Simulation summary

| Compound | Symmetry | Theory | Result |
|---|---|---|---|
| Hg2Zn3Se2Te3 | R3m | PBEsol | G_Hill 18.55 GPa; Hill Young's modulus EH 49.51 GPa; elastic modulus C11 76.96 GPa; elastic modulus C12 36.01 GPa; elastic modulus C13 33.04 GPa; elastic modulus C33 91.62 GPa |
| La2Rh3Ge | R-3m | MACE-MPA-0 (machine-learned potential) | G_Hill 37.09 GPa; Hill Young's modulus EH 101.3 GPa; elastic modulus C11 186.5 GPa; elastic modulus C12 78.87 GPa; elastic modulus C13 96.73 GPa; elastic modulus C33 228.2 GPa |
| Mg6Pd2Al | P-3m1 | PET-MAD-S 1.6 (machine-learned potential) | G_Hill 23.76 GPa; Hill Young's modulus EH 63.28 GPa; elastic modulus C11 123.2 GPa; elastic modulus C12 42.24 GPa; elastic modulus C13 23.59 GPa; elastic modulus C33 138.9 GPa |
| In3Ga3Sb2As4 | Cm | PET-MAD-S 1.6 (machine-learned potential) | G_Hill 28.72 GPa; Hill Young's modulus EH 73.05 GPa; max. Γ phonon freq. (computed cell) 239.3 1/cm; Poisson's ratio (Voigt–Reuss–Hill average) 0.272; Vickers hardness (empirical model) 4.336 GPa; longitudinal acoustic velocity (polycrystalline average) 4.075 km s⁻¹ |
| Sc2InAl3N6 | P3m1 | PET-MAD-S 1.6 (machine-learned potential) | G_Hill 153.0 GPa; Hill Young's modulus EH 374.5 GPa; elastic modulus C11 455.8 GPa; elastic modulus C12 137.9 GPa; elastic modulus C13 82.36 GPa; elastic modulus C33 515.9 GPa |
| ScNi4Pb | Cmmm | MACE-MPA-0 (machine-learned potential) | G_Hill 45.66 GPa; Hill Young's modulus EH 121.5 GPa; Poisson's ratio (Voigt–Reuss–Hill average) 0.330; longitudinal acoustic velocity (polycrystalline average) 4.518 km s⁻¹; transverse acoustic velocity vT in polycrystalline form 2.275 km s⁻¹; Debye temperature (elastic) 306.1 K |
| RbKLiBi | P21/m | MACE-MPA-0 (machine-learned potential) | G_Hill 6.61 GPa; Hill Young's modulus EH 16.98 GPa; max. Γ phonon freq. (computed cell) 415.3 1/cm; mixing enthalpy with respect to Cmcm Rb2LiBi and Cmcm K2LiBi 0.499 meV per atom; Poisson's ratio (Voigt–Reuss–Hill average) 0.284; longitudinal acoustic velocity (polycrystalline average) 2.465 km s⁻¹ |
| Na2HgSiS3Te | Cm | MACE-MPA-0 (machine-learned potential) | G_Hill 8.29 GPa; Hill Young's modulus EH 20.91 GPa; Poisson's ratio (Voigt–Reuss–Hill average) 0.262; longitudinal acoustic velocity (polycrystalline average) 2.582 km s⁻¹; transverse acoustic velocity vT in polycrystalline form 1.467 km s⁻¹; Debye temperature (elastic) 162.1 K |
| Hg3Cd5S5Se3 | P3m1 | Stillinger-Weber (force field) | G_Hill 30.84 GPa; Hill Young's modulus EH 78.75 GPa; elastic modulus C11 102.2 GPa; elastic modulus C12 38.43 GPa; elastic modulus C13 35.16 GPa; elastic modulus C33 107.4 GPa |
| Ti4GaSn | C2/m | PET-OMAD-S (machine-learned potential) | G_Hill 59.96 GPa; Hill Young's modulus EH 153.4 GPa; Poisson's ratio (Voigt–Reuss–Hill average) 0.279; longitudinal acoustic velocity (polycrystalline average) 5.589 km s⁻¹; transverse acoustic velocity vT in polycrystalline form 3.095 km s⁻¹; Debye temperature (elastic) 400.8 K |
| HfPdGe2 | P4/mmm | SevenNet-0 (machine-learned potential) | G_Hill 24.24 GPa; Hill Young's modulus EH 67.91 GPa; elastic modulus C11 148.5 GPa; elastic modulus C12 107.1 GPa; elastic modulus C13 98.58 GPa; elastic modulus C33 128.5 GPa |
| CrMo2Co6Zn3 | Cmmm | SevenNet-l3i5 (machine-learned potential) | G_Hill 56.65 GPa; Hill Young's modulus EH 154.8 GPa; Poisson's ratio (Voigt–Reuss–Hill average) 0.367; longitudinal acoustic velocity (polycrystalline average) 5.471 km s⁻¹; transverse acoustic velocity vT in polycrystalline form 2.511 km s⁻¹; Debye temperature (elastic) 365.7 K |
| Sr3Sc2O5Se | P4/mmm | PBEsol | G_Hill 40.68 GPa; Hill Young's modulus EH 106.1 GPa; elastic modulus C11 177.5 GPa; elastic modulus C12 101.6 GPa; elastic modulus C13 48.44 GPa |
| BeAg2TiSe4 | I-4 | PET-OMat-S (machine-learned potential) | G_Hill 13.80 GPa; Hill Young's modulus EH 38.19 GPa; elastic modulus C11 69.41 GPa; elastic modulus C12 49.50 GPa; elastic modulus C13 47.50 GPa; elastic modulus C33 66.59 GPa |
| K2AlO2F | P-3m1 | PET-OMat-S (machine-learned potential) | G_Hill 45.11 GPa; Hill Young's modulus EH 115.4 GPa; elastic modulus C11 139.0 GPa; elastic modulus C12 75.43 GPa; elastic modulus C13 37.01 GPa; elastic modulus C33 209.7 GPa |
| V2MoN3 | R32 | PET-OMAD-S (machine-learned potential) | G_Hill 224.8 GPa; Hill Young's modulus EH 548.4 GPa; max. Γ phonon freq. (computed cell) 631.9 1/cm; mixing enthalpy with respect to P-6m2 MoN and P-6m2 VN -58.14 meV per atom; Poisson's ratio (Voigt–Reuss–Hill average) 0.220; longitudinal acoustic velocity (polycrystalline average) 9.149 km s⁻¹ |